According to LAK on r2SCAN geometries, an O atom (bonded to 2 In and 2 Zn; 3.12 Å from the defect) at interstitial H (charge +1; as a hydroxyl; nearest metals Zn at 2.2 Å, In at 2.5 Å, In at 2.6 Å, Ga at 2.6 Å and In at 2.7 Å) in amorphous InGaZnO4 (remark: such values missed their lab check; a learned potential made the glass) has a quadrupole coupling C_Q of ¹⁷O of 1.72 MHz.

At the RPBE//rev-vdW-DF2 level, the reaction PF2O* → PF2* + O* on Co(0001) shows an activation barrier from the adsorbed reactant of 1.22 eV.